crystal  space group  case  method  remark  result
Pd3Bi2S2  I213, #199  holes  r2SCAN + spin-orbit coupling  The undoped crystal's own electrons and holes change the coefficient by 10 μV/K or more up to 10²¹ per cm³ at 300 K, up to 10²¹ at 600 K and up to 10²¹ at 900 K, and the second set's often at heavier doping and lower temperature too. Those values, of which some even have their sign reversed, hang on the overlap, and on giving electrons and holes the same relaxation time. r2SCAN can close a real gap  absolute Seebeck coefficient S(T = 300 K) at doping level N = 1e+18 cm⁻³ -2 μV K⁻¹; absolute Seebeck coefficient S(T = 300 K) at doping level N = 1e+19 cm⁻³ -2 μV K⁻¹; absolute Seebeck coefficient S(T = 300 K) at doping level N = 1e+20 cm⁻³ -2 μV K⁻¹; absolute Seebeck coefficient S(T = 300 K) at doping level N = 1e+21 cm⁻³ 0 μV K⁻¹
BiAlO3  Pcca  -  r²SCAN  -  dNN(Al–O) 1.78 Å; dNN(Bi–O) 2.16 Å